First-principles data

| crystal | case | method | remark | result |
|---|---|---|---|---|
| dissociation of adsorbed C₂H₂ into 2 adsorbed CH on Mo(111) | - | harmonic transition-state theory on r2SCAN+rVV10//rev-vdW-DF2 | the same calculation in rev-vdW-DF2 missed its lab check on barriers; the saddle has no imaginary mode on a rigid slab | log10 of the forward rate constant in s⁻¹ (200 °C) 2.5; log10 of the forward rate constant in s⁻¹ (300 °C) 4.4; log10 of the forward rate constant in s⁻¹ (400 °C) 5.8; log10 of the backward rate constant in s⁻¹ (300 °C, per site at unit coverages) 4.8; log10 of the reaction probability per collision from the gas (300 °C) 0.0 |
| the reaction RuF4* → RuF3* + F* on Ru/Si-terminated CsCl-type RuSi(110) | - | harmonic transition-state theory on RPBE//rev-vdW-DF2 | the barrier may be too low, as DFT didn't follow the whole path; the barrier may be far too high, as the path may not begin at the reactant's lowest pose | log10 of the forward rate constant in s⁻¹ (200 °C) 6.6; log10 of the forward rate constant in s⁻¹ (300 °C) 7.8; log10 of the forward rate constant in s⁻¹ (400 °C) 8.7; log10 of the backward rate constant in s⁻¹ (300 °C, per site at unit coverages) 0.1 |
| step RuO(L)* → Ru(L)* + O* on Ru(101̄5) (L = N,N'-dimethylacetamidinate) | Me-amd: N,N'-dimethylacetamidinate | harmonic transition-state theory on rev-vdW-DF2 | this method missed its lab check on barriers | log10 of the forward rate constant in s⁻¹ (200 °C) 6.7; log10 of the forward rate constant in s⁻¹ (300 °C) 7.8; log10 of the forward rate constant in s⁻¹ (400 °C) 8.6; log10 of the backward rate constant in s⁻¹ (300 °C, per site at unit coverages) 4.9 |
| decomposition of surface-bound HCHO to surface-bound HCO and hydrogen adatom on W(110) | - | harmonic transition-state theory on RPBE//rev-vdW-DF2 | - | log10 of the forward rate constant in s⁻¹ (200 °C) 10.5; log10 of the forward rate constant in s⁻¹ (300 °C) 10.9; log10 of the forward rate constant in s⁻¹ (400 °C) 11.3; log10 of the backward rate constant in s⁻¹ (300 °C, per site at unit coverages) 5.0; log10 of the reaction probability per collision from the gas (300 °C) 0.0 |
| elementary step SiF₃I* + * → SiF₂I* + F* on tetragonal MoSi₂(112) with Si termination | - | harmonic transition-state theory on RPBE//rev-vdW-DF2 | only an estimate, as no saddle converged; the reactant is unbound in this method, so this means little | log10 of the forward rate constant in s⁻¹ (200 °C) 2.0; log10 of the forward rate constant in s⁻¹ (300 °C) 3.7; log10 of the forward rate constant in s⁻¹ (400 °C) 5.0 |
| reaction Co(NO)* → Co* + NO* on Si-terminated CoSi2(111) precovered with 2.7 Co per nm² | 1.12 nm² cell | harmonic transition-state theory on RPBE//rev-vdW-DF2 | the program warned about an electronic state | log10 of the forward rate constant in s⁻¹ (200 °C) -4.3; log10 of the forward rate constant in s⁻¹ (300 °C) -1.3; log10 of the forward rate constant in s⁻¹ (400 °C) 0.8; log10 of the backward rate constant in s⁻¹ (300 °C, per site at unit coverages) -2.0 |
| loss of one H from AlH₂(N(CH₃)₃)* to form AlH(N(CH₃)₃)* and H* on copper (111) | - | harmonic transition-state theory on optB88-vdW//rev-vdW-DF2 | the same calculation in rev-vdW-DF2 missed its lab check on barriers | log10 of the forward rate constant in s⁻¹ (200 °C) 12.0; log10 of the forward rate constant in s⁻¹ (300 °C) 12.3; log10 of the forward rate constant in s⁻¹ (400 °C) 12.4; log10 of the backward rate constant in s⁻¹ (300 °C, per site at unit coverages) 12.2 |
| CH₂C* + O* -> CHC* + OH* on Ni (111) | - | harmonic transition-state theory on r2SCAN+rVV10//rev-vdW-DF2 | the same calculation in rev-vdW-DF2 missed its lab check on barriers | log10 of the forward rate constant in s⁻¹ (200 °C, per site at unit coverages) 1.1; log10 of the forward rate constant in s⁻¹ (300 °C, per site at unit coverages) 3.3; log10 of the forward rate constant in s⁻¹ (400 °C, per site at unit coverages) 4.8; log10 of the backward rate constant in s⁻¹ (300 °C, per site at unit coverages) 2.2 |
| reaction Ta((CH3)3CN)(N(CH3)2)(NH)* → Ta((CH3)3CN)(N(CH3)2)* + NH* on N-terminated ε-TaN(10-11) | - | harmonic transition-state theory on RPBE//rev-vdW-DF2 | - | log10 of the forward rate constant in s⁻¹ (200 °C) -0.6; log10 of the forward rate constant in s⁻¹ (300 °C) 1.7; log10 of the forward rate constant in s⁻¹ (400 °C) 3.3; log10 of the backward rate constant in s⁻¹ (300 °C, per site at unit coverages) 6.5 |
| AlH₂* → AlH* + H* step on the Al-terminated γ-TiAl(110) slab | - | harmonic transition-state theory on RPBE//rev-vdW-DF2 | no saddle was found on the path | log10 of the forward rate constant in s⁻¹ (200 °C) 12.3; log10 of the forward rate constant in s⁻¹ (300 °C) 12.6; log10 of the forward rate constant in s⁻¹ (400 °C) 12.8; log10 of the backward rate constant in s⁻¹ (300 °C, per site at unit coverages) 8.3 |
| the reaction RuCl2(CO)3* + AlH3* → RuCl(CO)3* + AlH3Cl* on Al-terminated RuAl(100) | - | harmonic transition-state theory on rev-vdW-DF2 | this method missed its lab check on barriers; no saddle, as the path falls straight to the products | log10 of the forward rate constant in s⁻¹ (200 °C, per site at unit coverages) 10.4; log10 of the forward rate constant in s⁻¹ (300 °C, per site at unit coverages) 10.8; log10 of the forward rate constant in s⁻¹ (400 °C, per site at unit coverages) 11.0; log10 of the backward rate constant in s⁻¹ (300 °C, per site at unit coverages) 2.0 |
| elementary step CH₂C* → CH₂* + C* on CoSi(100) with mixed Co/Si termination | - | harmonic transition-state theory on r2SCAN+rVV10//rev-vdW-DF2 | the same calculation in rev-vdW-DF2 missed its lab check on barriers; the slab's lower magnetic state isn't used | log10 of the forward rate constant in s⁻¹ (200 °C) -6.7; log10 of the forward rate constant in s⁻¹ (300 °C) -3.2; log10 of the forward rate constant in s⁻¹ (400 °C) -0.8 |
| CH₃O* → HCHO* + H* on C49 TiSi₂(021) (Si-terminated, a < c < b setting) | - | harmonic transition-state theory on RPBE//rev-vdW-DF2 | - | log10 of the forward rate constant in s⁻¹ (200 °C) -6.5; log10 of the forward rate constant in s⁻¹ (300 °C) -3.3; log10 of the forward rate constant in s⁻¹ (400 °C) -1.1 |
| the reaction Al(CH3CH(CH2)CH3)3F* + RhF5* → Al(CH3CH(CH2)CH3)2F* + Rh(CH3CH(CH2)CH3)F5* on Al/Rh-terminated RhAl(110) | - | harmonic transition-state theory on rev-vdW-DF2 | this method missed its lab check on barriers; a lower path, on which other bonds change too, may exist; only an estimate, as no saddle converged; a reactant or product has no intact minimum | log10 of the forward rate constant in s⁻¹ (200 °C, per site at unit coverages) -12.6; log10 of the forward rate constant in s⁻¹ (300 °C, per site at unit coverages) -8.4; log10 of the forward rate constant in s⁻¹ (400 °C, per site at unit coverages) -5.5 |
| reaction Ti(NH2)CpCl2* → TiCp(NH)Cl2* + H* on N/Ti-terminated TiN(100) | - | harmonic transition-state theory on rev-vdW-DF2 | this method missed its lab check on barriers; further bonds break past the saddle | log10 of the forward rate constant in s⁻¹ (200 °C) 1.9; log10 of the forward rate constant in s⁻¹ (300 °C) 3.9; log10 of the forward rate constant in s⁻¹ (400 °C) 5.2; log10 of the backward rate constant in s⁻¹ (300 °C, per site at unit coverages) 9.5 |
| reaction Ni(CH3CH(CH3)NC(CH3)NC(CH3)CH3)(iPr-amd)* → Ni(iPr-amd)* + CH3CH(CH3)NC(CH3)NC(CH3)CH3* on Ni-terminated δ-Ni2Si(100) (axes b < a < c) | iPr-amd: N,N'-diisopropylacetamidinate | harmonic transition-state theory on r2SCAN+rVV10//rev-vdW-DF2 | the same calculation in rev-vdW-DF2 missed its lab check on barriers | log10 of the forward rate constant in s⁻¹ (200 °C) 11.6; log10 of the forward rate constant in s⁻¹ (300 °C) 11.8; log10 of the forward rate constant in s⁻¹ (400 °C) 12.0; log10 of the backward rate constant in s⁻¹ (300 °C, per site at unit coverages) 2.0 |
| decomposition step of surface-bound cyclic C(CH₃)CH₂CH₂CH₂CH₂ to cyclic C(CH₃)CH₂CH₂CH₂CH plus adsorbed H on Ir(111) | - | harmonic transition-state theory on RPBE//rev-vdW-DF2 | - | log10 of the forward rate constant in s⁻¹ (200 °C) 9.4; log10 of the forward rate constant in s⁻¹ (300 °C) 10.1; log10 of the forward rate constant in s⁻¹ (400 °C) 10.5; log10 of the backward rate constant in s⁻¹ (300 °C, per site at unit coverages) 6.5 |
| reaction NH3* + O* → NH2* + OH* on Ni/Si-terminated NiSi(010) (axes b < a < c) | - | harmonic transition-state theory on RPBE//rev-vdW-DF2 | - | log10 of the forward rate constant in s⁻¹ (200 °C, per site at unit coverages) 7.4; log10 of the forward rate constant in s⁻¹ (300 °C, per site at unit coverages) 8.2; log10 of the forward rate constant in s⁻¹ (400 °C, per site at unit coverages) 8.8; log10 of the backward rate constant in s⁻¹ (300 °C, per site at unit coverages) 9.2 |
| decomposition of surface-bound C₂H₆ to surface-bound C₂H₅ and hydrogen adatom on Rh(211) | - | harmonic transition-state theory on r2SCAN+rVV10//rev-vdW-DF2 | the same calculation in rev-vdW-DF2 missed its lab check on barriers; the slab's lower magnetic state isn't used | log10 of the forward rate constant in s⁻¹ (200 °C) 8.5; log10 of the forward rate constant in s⁻¹ (300 °C) 9.1; log10 of the forward rate constant in s⁻¹ (400 °C) 9.6; log10 of the backward rate constant in s⁻¹ (300 °C, per site at unit coverages) 5.6; log10 of the reaction probability per collision from the gas (300 °C) -0.7 |
| reaction Sc(Me-amd)* → Sc(CH3NC(CH3)NCH2)* + H* on Sc/Si-terminated ScSi(010) (axes c < a < b) | Me-amd: N,N'-dimethylacetamidinate | harmonic transition-state theory on r2SCAN+rVV10//rev-vdW-DF2 | the same calculation in rev-vdW-DF2 missed its lab check on barriers; the program warned about an electronic state; the barrier may be too low, as DFT didn't follow the whole path | log10 of the forward rate constant in s⁻¹ (200 °C) 2.9; log10 of the forward rate constant in s⁻¹ (300 °C) 4.6; log10 of the forward rate constant in s⁻¹ (400 °C) 5.8 |
| rearrangement of surface-bound C6 from its cyclic to its open-chain isomer on the Si-terminated (110) facet of Mo₃Si | chain-C6: a chain of bare carbon atoms, ring-C6: a ring of bare carbon atoms | harmonic transition-state theory on rev-vdW-DF2 | this method missed its lab check on barriers | log10 of the forward rate constant in s⁻¹ (200 °C) 6.1; log10 of the forward rate constant in s⁻¹ (300 °C) 7.4; log10 of the forward rate constant in s⁻¹ (400 °C) 8.4; log10 of the backward rate constant in s⁻¹ (300 °C) -1.6 |
| the reaction Mo((CH3)3CN)(NH2)* → Mo(NH2)* + (CH3)3CN* on Mo/N-terminated β-Mo2N(001) | - | harmonic transition-state theory on optB88-vdW//rev-vdW-DF2 | the same calculation in rev-vdW-DF2 missed its lab check on barriers; the program warned about an electronic state | log10 of the forward rate constant in s⁻¹ (200 °C) -3.6; log10 of the forward rate constant in s⁻¹ (300 °C) -0.7; log10 of the forward rate constant in s⁻¹ (400 °C) 1.2 |
| TiSi(210) surface reaction CH₃NH* → CH₂NH* + H* (Si-terminated slab, cell edges b < c < a) | - | harmonic transition-state theory on rev-vdW-DF2 | this method missed its lab check on barriers | log10 of the forward rate constant in s⁻¹ (200 °C) 4.4; log10 of the forward rate constant in s⁻¹ (300 °C) 5.9; log10 of the forward rate constant in s⁻¹ (400 °C) 6.9; log10 of the backward rate constant in s⁻¹ (300 °C, per site at unit coverages) 8.3 |
| CoO(CH₂CHCH₂)(ads) → CoO(ads) + CH₂CHCH₂(ads) on Co(0001) | - | harmonic transition-state theory on r2SCAN+rVV10//rev-vdW-DF2 | the same calculation in rev-vdW-DF2 missed its lab check on barriers | log10 of the forward rate constant in s⁻¹ (200 °C) 3.6; log10 of the forward rate constant in s⁻¹ (300 °C) 5.3; log10 of the forward rate constant in s⁻¹ (400 °C) 6.4; log10 of the backward rate constant in s⁻¹ (300 °C, per site at unit coverages) 4.9 |